{"compound": "β-GaS", "space_group": "P63/mmc", "system": "Sb substituting for S, 1 in 16", "method": "r²SCAN+D3(BJ)", "remark": "doubtful", "calculated widest gap in the density of states around E_F [eV]": 1.240, "measured": "undoped GaS (P63/mmc): band gap = 2.5 eV"}
{"compound": "Pb8Se3Te5", "space_group": "P2/m", "method": "LDA", "calculated widest gap in the density of states around E_F [eV]": 0.320, "calculated energy of the lowest unoccupied state relative to the highest occupied state [eV]": 0.320}
{"compound": "La3MnGaS7", "space_group": "P63", "method": "BEEF-vdW", "remark": "not the ground state", "calculated widest gap in the density of states around E_F [eV]": 0.674, "calculated energy of the lowest unoccupied state relative to the highest occupied state [eV]": 0.674}
{"compound": "Ca2SnO4", "space_group": "Pbam", "system": "P_O (4-fold site), 1/16 substitution", "method": "r²SCAN+rVV10", "remark": "doubtful", "calculated widest gap in the density of states around E_F [eV]": 1.133, "measured": "undoped Ca2SnO4 (Pbam): band gap = 5.05 eV"}
{"compound": "Sr2AsI", "space_group": "R-3m", "method": "r²SCAN+D3(BJ)", "calculated widest gap in the density of states around E_F [eV]": 1.772, "calculated energy of the lowest unoccupied state relative to the highest occupied state [eV]": 1.772}
{"compound": "Ti3Si5C8", "space_group": "Pm", "system": "B_Si (site 4 of 5), 1/10 substitution", "method": "B3LYP", "calculated widest gap in the density of states around E_F [eV]": 1.667, "calculated energy of the lowest unoccupied state relative to the highest occupied state [eV]": 1.667, "net spin magnetization integrated over the cell [Bohr magnetons]": 1, "largest on-site spin moment [Bohr magnetons]": 0.449}
{"compound": "SrB2F8", "space_group": "C2/m, #12", "system": "Zn substituting for B, 1 out of 8", "method": "r²SCAN+D3(BJ)-ATM", "calculated widest gap in the density of states around E_F [eV]": 7.709, "calculated energy of the lowest unoccupied state relative to the highest occupied state [eV]": 0.000}
{"compound": "Cs2Al2As2O9", "space_group": "P-1", "system": "P substituting for As, 1 in 8", "method": "r²SCAN+D3(BJ)-ATM", "remark": "doubtful: the cell isn't fully relaxed", "calculated widest gap in the density of states around E_F [eV]": 4.830, "calculated energy of the lowest unoccupied state relative to the highest occupied state [eV]": 4.830}